r2SCAN+rVV10 predicts that SrBi2As2 [R-3m] has a calculated E_gap of 0.00 eV.
HSE06 hybrid DFT predicts that the magnesium indium tin selenide MgInSn₂Se₅ [Cmc2₁] has a calculated E_gap of 0.00 eV.
HSE06 hybrid DFT predicts that La₅AsS₄ [I4/mmm] has a calculated E_gap of 0.00 eV.
HSE06 hybrid DFT gives the cesium copper fluoride CsCuF₆ [R3̄m] a calculated E_gap of 2.76 eV.
r2SCAN+rVV10 predicts that the rubidium thallium calcium chloride RbTlCaCl₆ [P312] has a calculated E_gap of 2.94 eV.
r2SCAN meta-GGA gives the lanthanum tantalum rhodium germanide La₂TaRh₃Ge₄ [P4̄m2] a calculated E_gap of 0.00 eV.
HSE06 hybrid DFT gives OsO2F3 [Pc] a calculated E_gap of 2.35 eV.
r2SCAN+U+rVV10 gives Tl₂NiCl₂F₂ [C2/m] a calculated E_gap of 3.21 eV.
HSE06 hybrid DFT predicts that K6NbTlAs4 [Pnma] has a calculated E_gap of 1.79 eV.
HSE06 hybrid DFT gives the cobalt scandium chloride CoSc₇Cl₁₂ [R3̄] a calculated E_gap of 0.65 eV.
r2SCAN meta-GGA gives SrMgIn₂Al intermetallic [I4̄m2] a calculated E_gap of 0.00 eV.
HSE06 hybrid DFT predicts that NbBSe [R3̄m] has a calculated E_gap of 0.00 eV.